Simulation summary

Mg$_{4}$Se$_{3}$Cl$_{2}$ in Fdd2, #43 | r²SCAN+rVV10 | magnetic moment per atom: 0.00 μ_B/atom
Os$_{6}$Y$_{2}$Sr$_{2}$NaSi$_{6}$ in Amm2, #38 | r²SCAN | magnetic moment per atom: 0.00 μ_B/atom
ordered WTe$_{1.5}$Se$_{0.5}$ in Pm, #6 | r²SCAN+rVV10 | magnetic moment per atom: 0.00 μ_B/atom
double perovskite SFWO | r²SCAN | magnetic moment per atom: 0.40 μ_B/atom
Na3Y4AgSe6S2 in P2/m | r²SCAN | magnetic moment per atom: 0.00 μ_B/atom
silver metaantimonate (AgSbO$_{3}$) in Pmma, #51 | SCAN | magnetic moment per atom: 0.00 μ_B/atom
Sr9Lu2Bi2Se9 in C2/m | r²SCAN | magnetic moment per atom: 0.00 μ_B/atom
monticellite (CaMgSiO4) in Pnma | r²SCAN | magnetic moment per atom: 0.00 μ_B/atom
CoWP in Pnma, #62 | r²SCAN | magnetic moment per atom: 0.00 μ_B/atom
Bi$_{4}$O$_{7}$ in P$\bar{1}$, #2 | HSE | magnetic moment per atom: 0.00 μ_B/atom
Y2(CN2)3 in C2/m | HSE | magnetic moment per atom: 0.00 μ_B/atom
Ta2WN5 in C2/m | r²SCAN | magnetic moment per atom: 0.00 μ_B/atom
FeMnSb in P4/nmm, #129 | r²SCAN | magnetic moment per atom: 0.00 μ_B/atom
Zn$_{11}$Li$_{13}$N$_{12}$ in P1, #1 | GGA-PBEsol | magnetic moment per atom: 0.00 μ_B/atom
RhAgS$_{2}$ in P3m1, #156 | r²SCAN+rVV10 | magnetic moment per atom: 0.00 μ_B/atom
Be$_{2}$LaKSi$_{2}$ in P$\bar{3}$m1, #164 | r²SCAN | magnetic moment per atom: 0.00 μ_B/atom
InTi8Sn7F48 in P4/mmm | r²SCAN | magnetic moment per atom: 0.00 μ_B/atom
Hf$_{4}$Te$_{9}$ in R$\bar{3}$m, #166 | r²SCAN+rVV10 | magnetic moment per atom: 0.00 μ_B/atom
SbSi$_{2}$As$_{9}$Te$_{3}$Se$_{3}$ in R3, #146 | r²SCAN | magnetic moment per atom: 0.00 μ_B/atom
Cs$_{2}$B$_{6}$H$_{6}$ in Fm$\bar{3}$m, #225 | r²SCAN | magnetic moment per atom: 0.00 μ_B/atom
Ho14Si3As13 in P-6m2 | r²SCAN (remark: 4f moments left out) | magnetic moment per atom: 0.00 μ_B/atom
Ga$_{15}$ZnCu$_{16}$Se$_{16}$S$_{15}$At in P1, #1 | r²SCANh | magnetic moment per atom: 0.00 μ_B/atom
Ac$_{3}$KGeTe$_{3}$ in R3m, #160 | r²SCAN+rVV10 | magnetic moment per atom: 0.00 μ_B/atom
VTiLa$_{2}$NaKO$_{8}$ in P4mm, #99 | r²SCAN | magnetic moment per atom: 0.00 μ_B/atom
Cu$_{2}$Ni$_{13}$Ge$_{5}$ in P4/m, #83 | r²SCAN | magnetic moment per atom: 0.00 μ_B/atom
Cs3Bi2Ta3O12 in C2/m | r²SCAN | magnetic moment per atom: 0.00 μ_B/atom
Cd$_{21}$Se$_{22}$S in P$\bar{1}$, #2 | HSE | magnetic moment per atom: 0.00 μ_B/atom
Ti2Tl2C in P-3m1 | r²SCAN+rVV10 | magnetic moment per atom: 0.00 μ_B/atom
W$_{2}$HgSe$_{2}$S$_{2}$ in R$\bar{3}$m, #166 | r²SCAN | magnetic moment per atom: 0.00 μ_B/atom
Hf5Os8Ga5 in Cmmm | r²SCAN | magnetic moment per atom: 0.00 μ_B/atom
W3B2S9 in P-62m | HSE06+D3 | magnetic moment per atom: 0.00 μ_B/atom
NaTiAl2B4 in P63/mmc | r²SCAN | magnetic moment per atom: 0.00 μ_B/atom